- InP (F-43m), Cd on In's site at the P core of the 90° Shockley partial, Burgers vector 1/6⟨112⟩, line along ⟨110⟩, glide plane (111), core structure: glide set, with the double-period reconstruction, one defect per 16.7 Å of line: DFT (r2SCAN) shortest interatomic distance from Cd in the bulk crystal (charge state -1) 2.56 Å, Löwdin charge of Cd in the bulk, charge state -1 1.30 e